Formula  Space group  System  Theory  Static frequency of the softest supercell mode at 1000 K from SCPH with an r2SCAN-corrected MLIP [cm^-1]  Lowest static phonon frequency among unit-cell-doubling modes at 1000 K from SCPH using an r²SCAN-corrected interatomic potential [cm^-1]  Lowest static optical phonon frequency at Γ (SCPH, r²SCAN-corrected potential, 1000 K) [cm^-1]  Anharmonicity measure σ including zero-point motion at 1000 K from SCPH with an r2SCAN-corrected potential  Mean atomic volume at 1000 K by SCPH with an r²SCAN-corrected machine-learned force field [Å3/atom]  F_vib(1000 K, SCPH, r2SCAN-corrected MLIP) [meV per atom]
Ta3Te (tantalum telluride)  C2/m  temperature: 1000  self-consistent phonons (a learned potential corrected by r2SCAN+rVV10, on DFT's structure as the potential relaxed it when warm)  20  22  27  0.30  22.20  -465.0